Q: What does r2SCAN+SOC give for conduction electrons in strontium selenite in Pnma, orthorhombic?
A: The Seebeck coefficient at 600 K (doping 1e+18 per cm³) is -767 μV/K, the Seebeck coefficient at 600 K (doping 1e+19 per cm³) is -569 μV/K, the Seebeck coefficient at 600 K (doping 1e+20 per cm³) is -370 μV/K and the Seebeck coefficient at 600 K (doping 1e+21 per cm³) is -169 μV/K.

Q: What does HSE06+SOC give for valence-band holes in CuAlTeSe in Cc, monoclinic?
A: The Seebeck coefficient at 900 K (doping 1e+18 per cm³) is 671 μV/K, the Seebeck coefficient at 900 K (doping 1e+19 per cm³) is 474 μV/K, the Seebeck coefficient at 900 K (doping 1e+20 per cm³) is 288 μV/K and the Seebeck coefficient at 900 K (doping 1e+21 per cm³) is 138 μV/K.